## Ta₃Ca₂N₆ (C2/m)
DFT-r2SCAN results
magnetic moment: 0.00 μB per atom

## In5As3P2 (Imm2)
DFT-r2SCAN results
magnetic moment: 0.00 μB per atom